Calculated properties

Calculations on Tl2Te3O7 (P-1) with r2SCAN meta-GGA yield a net magnetic moment of 0.0 μB per atom.
With r2SCAN meta-GGA, we obtain for the tetragonal Ca1 Ho2 Zn3 (111) surface (P4/mmm, #123) a surface energy of 1.1 J/m².
Calculations on orthorhombic Au7 Si4 Y3 (Immm, #71) with r2SCAN meta-GGA yield a volume of 19 Å³ per atom.
Calculations on the (010) face of orthorhombic BaNb₂O₆ (barium metaniobate) (Pbam, #55) with r2SCAN meta-GGA yield a surface energy of 0.8 J/m².
With r²SCAN+rVV10, we obtain for the NiAs-type titanium monoantimonide (101̄2) surface (P6₃/mmc, #194) a work function of 4.2 eV.
Calculations on LiMgAlMo3O12 (Pna21) with HSE06 hybrid DFT yield a volume of 15 Å³ per atom.
Calculations on rhombohedral N3 P1 Th3 (R3m, #160) (temperature: 600, bands: hse06, carriers: holes, doping: 19) with AMSET without the carriers' screening of phonons (r²SCAN's bands fitted to HSE06's, with spin-orbit coupling) yield a Seebeck coefficient with 10¹⁹ holes per cm³ at 600 K by AMSET of 361 μV/K, a peak power factor with holes at 600 K by AMSET of 8.0 μW/(cm K²), a peak power factor with holes at 600 K by AMSET along the best axis of 11.6 μW/(cm K²), a ratio of the best axis's peak power factor with holes at 600 K by AMSET to the worst axis's at that doping of 14.9 and a peak figure of merit with holes at 600 K for an assumed lattice of 0.25.
Calculations on rhombohedral Pb1 Sn1 Te2 (R3̄m, #166) with r²SCAN+rVV10 yield a net magnetic moment of 0.0 μB per atom.
Calculations on the monoclinic Ca8 N5 (221) surface (C2/m, #12) with r2SCAN meta-GGA yield a work function of 2.5 eV.
Calculations on the orthorhombic Mo3 Si3 W2 (001) surface (Ibam, #72) with r2SCAN meta-GGA yield a surface energy of 2.4 J/m².
Calculations on tetragonal Ta3 W2 (I4/mmm, #139) with r²SCAN+rVV10, for the best-conducting or the mean polarisation (remark: above a zero of ε1 at 1.68 eV that is too damped to count) yield an energy of the lowest plasmon for the best-conducting or the mean polarisation of 23.79 eV.
With HSE06 hybrid DFT, we obtain for rhombohedral Hg1 S2 Zn1 (R3m, #160) a volume of 23 Å³ per atom.